Compound  Space group  Method  Remark  ΔE_mix vs. P3̄m1 K₃NaS₂O₈ and P3̄m1 K₃NaTe₂O₈ [meV/atom]
K₃NaO₈STe  P3m1  HSE03  doubtful: it includes the strain energy of another functional's geometry  19.68